First-principles data

| formula | symmetry | method | result |
|---|---|---|---|
| Sr2ZnRhO6 | Fm-3m | r2SCAN | mean Bader charge on strontium atoms 1.65 e; mean Bader charge on zinc atoms 1.45 e; mean Bader charge on rhodium atoms 1.99 e; mean Bader charge on oxygen atoms -1.12 e |
| Ca2NiPt2 | Immm | r2SCAN | mean Bader charge on calcium atoms 1.38 e; mean Bader charge on nickel atoms -0.22 e; mean Bader charge on platinum atoms -1.27 e |
| TaTi5Zn4 | P4/mmm, #123 | r2SCAN | mean Bader charge on titanium atoms 1.05 e; mean Bader charge on tantalum atoms -0.91 e; mean Bader charge on zinc atoms -1.08 e |
| Ca2Mg3Pt2 | C2/m, #12 | r2SCAN | mean Bader charge on calcium atoms 1.34 e; mean Bader charge on magnesium atoms 1.19 e; mean Bader charge on platinum atoms -3.12 e |
| Hf3ScZr2 | P-62m, #189 | r2SCAN | mean Bader charge on scandium atoms 1.22 e; mean Bader charge on hafnium atoms -0.40 e; mean Bader charge on zirconium atoms 0.00 e |
| GeLa2Rh2Si | P4mm, #99 | r2SCAN | mean Bader charge on lanthanum atoms 1.27 e; mean Bader charge on rhodium atoms -0.83 e; mean Bader charge on germanium atoms -0.62 e; mean Bader charge on silicon atoms -0.26 e |
| LaNi10Si2 | P4/nmm, #129 | r2SCAN | mean Bader charge on lanthanum atoms 1.47 e; mean Bader charge on nickel atoms -0.21 e; mean Bader charge on silicon atoms 0.31 e |
| Au2LaZn6 | P4/mmm, #123 | r2SCAN | mean Bader charge on lanthanum atoms 1.71 e; mean Bader charge on gold atoms -1.08 e; mean Bader charge on zinc atoms 0.08 e |
| AlNiRhZr | F-43m, #216 | r2SCAN | mean Bader charge on zirconium atoms 1.62 e; mean Bader charge on nickel atoms -0.88 e; mean Bader charge on rhodium atoms -2.09 e; mean Bader charge on aluminum atoms 1.35 e |
| Ca3N6Nb2Ta | C2/m, #12 | r2SCAN | mean Bader charge on calcium atoms 1.38 e; mean Bader charge on tantalum atoms 2.39 e; mean Bader charge on niobium atoms 2.11 e; mean Bader charge on nitrogen atoms -1.79 e |
| La2CoMnO6 (lanthanum cobalt manganite) | C2/m, #12 | r2SCAN+U | mean Bader charge on lanthanum atoms 2.16 e; mean Bader charge on cobalt atoms 1.43 e; mean Bader charge on manganese atoms 1.97 e; mean Bader charge on oxygen atoms -1.28 e |
| Ag2F8Sr | I422, #97 | r2SCAN | mean Bader charge on silver atoms 1.55 e; mean Bader charge on strontium atoms 1.76 e; mean Bader charge on fluorine atoms -0.61 e |
| Co2La5Zn2 | Cmce, #64 | r2SCAN | mean Bader charge on lanthanum atoms 0.95 e; mean Bader charge on cobalt atoms -1.33 e; mean Bader charge on zinc atoms -1.05 e |
| CoNi2 | Cmcm, #63 | r2SCAN | mean Bader charge on cobalt atoms 0.18 e; mean Bader charge on nickel atoms -0.09 e |
| CoMg4Zn | I4/mcm, #140 | r2SCAN | mean Bader charge on magnesium atoms 1.31 e; mean Bader charge on cobalt atoms -3.21 e; mean Bader charge on zinc atoms -2.02 e |
| Fe2MgO6Sb | P1, #1 | r2SCAN+U | mean Bader charge on magnesium atoms 1.77 e; mean Bader charge on iron atoms 1.69 e; mean Bader charge on antimony atoms 3.03 e; mean Bader charge on oxygen atoms -1.36 e |
| Au2IrSc5 | Pbam, #55 | r2SCAN | mean Bader charge on scandium atoms 1.52 e; mean Bader charge on iridium atoms -2.99 e; mean Bader charge on gold atoms -2.30 e |
| S2SnTa | P63/mmc, #194 | r2SCAN | mean Bader charge on tin atoms 0.41 e; mean Bader charge on tantalum atoms 1.69 e; mean Bader charge on sulfur atoms -1.05 e |
| Br6In2U | P21/c, #14 | r2SCAN+U | mean Bader charge on indium atoms 0.77 e; mean Bader charge on uranium atoms 2.24 e; mean Bader charge on bromine atoms -0.63 e |
| AuHf2Mo | P4/mmm, #123 | r2SCAN | mean Bader charge on hafnium atoms 1.32 e; mean Bader charge on molybdenum atoms -1.10 e; mean Bader charge on gold atoms -1.53 e |
| C10H13IO5S | P-1, #2 | r2SCAN+rVV10 | mean Bader charge on carbon atoms 0.12 e; mean Bader charge on hydrogen atoms 0.09 e; mean Bader charge on oxygen atoms -1.19 e; mean Bader charge on sulfur atoms 1.24 e; mean Bader charge on iodine atoms 2.30 e |
| Cu2SnY5 | I4/mcm, #140 | r2SCAN | mean Bader charge on yttrium atoms 1.34 e; mean Bader charge on copper atoms -1.98 e; mean Bader charge on tin atoms -2.49 e |
| InLi2S4Sc | P2/m, #10 | r2SCAN | mean Bader charge on lithium atoms 0.91 e; mean Bader charge on scandium atoms 1.90 e; mean Bader charge on indium atoms 1.47 e; mean Bader charge on sulfur atoms -1.30 e |
| CaLaNi4 | F-43m | r2SCAN | mean Bader charge on calcium atoms 1.24 e; mean Bader charge on lanthanum atoms 1.14 e; mean Bader charge on nickel atoms -0.59 e |
| Ag6InZn | P4/mmm, #123 | r2SCAN | mean Bader charge on silver atoms -0.13 e; mean Bader charge on zinc atoms 0.32 e; mean Bader charge on indium atoms 0.45 e |
| uvarovite (Ca3Cr2O12Si3) | - | r2SCAN+U | mean Bader charge on calcium atoms 1.61 e; mean Bader charge on chromium atoms 1.94 e; mean Bader charge on silicon atoms 3.30 e; mean Bader charge on oxygen atoms -1.55 e |
| C9H12N2O2S | P21, #4 | r2SCAN+rVV10 | mean Bader charge on carbon atoms 0.05 e; mean Bader charge on hydrogen atoms 0.12 e; mean Bader charge on oxygen atoms -1.41 e; mean Bader charge on nitrogen atoms -1.40 e; mean Bader charge on sulfur atoms 3.71 e |
| CCuMnY2 | P4/mmm, #123 | r2SCAN | mean Bader charge on yttrium atoms 1.66 e; mean Bader charge on manganese atoms 0.22 e; mean Bader charge on copper atoms -1.49 e; mean Bader charge on carbon atoms -2.04 e |
| C3In2N3Ti8 | P-3m1, #164 | r2SCAN | mean Bader charge on titanium atoms 1.63 e; mean Bader charge on indium atoms -0.83 e; mean Bader charge on carbon atoms -1.92 e; mean Bader charge on nitrogen atoms -1.87 e |
| BrEuI | Pnma, #62 | r2SCAN+rVV10 | mean Bader charge on europium atoms 1.52 e; mean Bader charge on iodine atoms -0.74 e; mean Bader charge on bromine atoms -0.78 e |
| Rb3Te2Tl | Ibam, #72 | r2SCAN+rVV10 | mean Bader charge on rubidium atoms 0.76 e; mean Bader charge on thallium atoms 0.28 e; mean Bader charge on tellurium atoms -1.28 e |
| MgSe8Ti4 | C2/m, #12 | r2SCAN | mean Bader charge on magnesium atoms 1.68 e; mean Bader charge on titanium atoms 1.67 e; mean Bader charge on selenium atoms -1.05 e |